compound, space group, system, functional, result
CoInTeO6, P312, holes, r2SCAN+U+SOC, Seebeck coefficient at 600 K and a carrier concentration of 1e+18 cm⁻³ 815 μV/K; Seebeck coefficient at 600 K and a carrier concentration of 1e+19 cm⁻³ 617 μV/K; Seebeck coefficient at 600 K and a carrier concentration of 1e+20 cm⁻³ 419 μV/K; Seebeck coefficient at 600 K and a carrier concentration of 1e+21 cm⁻³ 227 μV/K
SrAlSiH, P3m1, -, DFT (r2SCAN), closest Al–H contact distance 1.74 angstrom; closest Al–Si contact distance 2.48 angstrom; closest Sr–H contact distance 2.50 angstrom
Cu2 O2 Se1 Te1 Y2, "P4mm, No. 99", -, hybrid DFT (HSE06), electronic dielectric constant 6.94; index of refraction (n) 2.63; Δn 0.192; reflectance in the transparent region below the gap 0.202; optical polarizability 22.2 Å³ per formula unit
Ba1 O5 Si2, "Pnma, No. 62", -, DFT (r2SCAN), CBM shift per unit temperature at 300 K excluding lattice expansion -0.43 meV/K; CBM ZPR (fixed lattice) -217 meV; CB edge energy shift ΔEc at 300 K excluding lattice expansion -294 meV
wurtzite-derived Mg2SbN3, "Cmc2_1, No. 36", -, DFT (r2SCAN), "largest squared electromechanical coupling factor for thickness-shear vibration 10.9 %; max. e31,f (clamped film) 1.13 C/m2; largest energy harvesting figure of merit e31,f²/ε 12.5 GPa"
A-type Dy2O3, -, -, DFT (r2SCAN), mh* (Fröhlich model) 1.1 m_0; electron Fröhlich mass 0.78 m_0
Bi2MgPtO6, P21/c, -, hybrid DFT (HSE06), electronic dielectric constant 6.00; index of refraction (n) 2.45; Δn 0.252; reflectance in the transparent region below the gap 0.177; optical polarizability 18.8 Å³ per formula unit
Ba1 Bi2 Ca1 Mg1, "Cmc2_1, No. 36", -, r2SCAN+rVV10, polar double-well depth (upper bound) 35.1 meV/atom; energy difference ΔE (non-polar reference minus polar structure) 35.1 meV/atom